A dilute solid solution of copper in hexagonal WCo$_7$ (P$\bar{6}$m2) was studied in DFT (r2SCAN) (remark: it replaces W; with a chemical potential of 0.0 eV for the replaced atom), where its enthalpy of dissolution of the solute from its elemental form equals -0.63 eV. Within r2SCAN with HSE06 band edges, Fe replacing Hf in β-HfMo$_2$O$_8$ is found to have a double donor level (+2/+1) above E$_v$ of 0.83 eV, a double donor level (+2/+1) below E$_c$ of 3.55 eV, a donor level (+1/0) above E$_v$ of 0.90 eV, a donor level (+1/0) below E$_c$ of 3.48 eV, an acceptor level (0/-1) above E$_v$ of 1.15 eV and an acceptor level (0/-1) below E$_c$ of 3.22 eV.